Calculations on In4B2P3As3 (P3m1) with GAM yield a polycrystalline shear modulus in the Voigt-Reuss-Hill approximation of 17.87 GPa, an E$_{VRH}$ of 48.72 GPa, a second-order elastic constant C$_{11}$ of 72.07 GPa, a second-order elastic constant C$_{12}$ of 61.50 GPa, a second-order elastic constant C$_{13}$ of 30.54 GPa and a second-order elastic constant C$_{33}$ of 154.6 GPa.
Calculations on Cs$_{2}$Cu$_{2}$ZrTe$_{4}$ (C222) with PET-OMat-S (machine-learned potential) yield a polycrystalline shear modulus in the Voigt-Reuss-Hill approximation of 13.33 GPa, an E$_{VRH}$ of 32.89 GPa, a Poisson's ratio (Hill) of 0.233, a longitudinal sound velocity v$_{l}$ (polycrystalline) of 2.693 km s⁻¹, an aggregate shear-wave velocity V$_{S}$ of 1.588 km s⁻¹ and a θ$_{D}$^el of 160.6 K.
Calculations on TiV$_{2}$W (Immm) with MACE-MPA-0 (machine-learned potential) yield a polycrystalline shear modulus in the Voigt-Reuss-Hill approximation of 50.13 GPa, an E$_{VRH}$ of 137.3 GPa, a Poisson's ratio (Hill) of 0.370, a longitudinal sound velocity v$_{l}$ (polycrystalline) of 5.115 km s⁻¹, an aggregate shear-wave velocity V$_{S}$ of 2.324 km s⁻¹ and a θ$_{D}$^el of 316.8 K.
Calculations on ScInPbI$_{6}$ (P312) with SevenNet-l3i5 (machine-learned potential) yield a polycrystalline shear modulus in the Voigt-Reuss-Hill approximation of 3.73 GPa, an E$_{VRH}$ of 9.72 GPa, a second-order elastic constant C$_{11}$ of 16.76 GPa, a second-order elastic constant C$_{12}$ of 8.99 GPa, a second-order elastic constant C$_{13}$ of 4.89 GPa and a second-order elastic constant C$_{33}$ of 9.04 GPa.
Calculations on RhCo$_{2}$Pt$_{2}$Al$_{5}$ (P4/mmm) with HISS (remark: doubtful) yield a polycrystalline shear modulus in the Voigt-Reuss-Hill approximation of 83.00 GPa, an E$_{VRH}$ of 214.4 GPa, a second-order elastic constant C$_{11}$ of 221.7 GPa, a second-order elastic constant C$_{12}$ of 143.2 GPa, a second-order elastic constant C$_{13}$ of 134.1 GPa and a second-order elastic constant C$_{33}$ of 286.7 GPa.
Calculations on Ag$_{5}$Al$_{4}$ (Immm) with EAM (force field) yield a polycrystalline shear modulus in the Voigt-Reuss-Hill approximation of 29.61 GPa, an E$_{VRH}$ of 81.33 GPa, a second-order elastic constant C$_{11}$ of 157.9 GPa, a second-order elastic constant C$_{12}$ of 72.64 GPa, a second-order elastic constant C$_{13}$ of 93.28 GPa and a second-order elastic constant C$_{33}$ of 129.1 GPa.
Calculations on LuHBrI (P$\bar{3}$m1) with rev-vdW-DF2 yield a polycrystalline shear modulus in the Voigt-Reuss-Hill approximation of 17.53 GPa, an E$_{VRH}$ of 43.73 GPa, a second-order elastic constant C$_{11}$ of 96.51 GPa, a second-order elastic constant C$_{12}$ of 23.95 GPa and a second-order elastic constant C$_{13}$ of 7.30 GPa.
Calculations on CaScCu$_{2}$Ge$_{2}$ (P$\bar{3}$m1) with MACE-MPA-0 (machine-learned potential) yield a polycrystalline shear modulus in the Voigt-Reuss-Hill approximation of 44.86 GPa, an E$_{VRH}$ of 110.2 GPa, a second-order elastic constant C$_{11}$ of 169.8 GPa, a second-order elastic constant C$_{12}$ of 45.24 GPa, a second-order elastic constant C$_{13}$ of 33.50 GPa and a second-order elastic constant C$_{33}$ of 82.61 GPa.